Ag2 Au6 In1(001) [C2/m, no. 12], film 8.2 angstroms in thickness
functional: PBEsol
DOS near E_F (about ±0.2 eV): 0.331 states/eV per atom

Ba5 Sr4(100) [I4/mmm, no. 139], film 14.3 angstroms in thickness
functional: vdW-DF-cx
DOS near E_F (about ±0.2 eV): 0.786 states/eV per atom